First-principles data

ScGe2SbSe5 (P3m1), sheet, 1 layer by HSE → theoretical band gap Eg 1.1 eV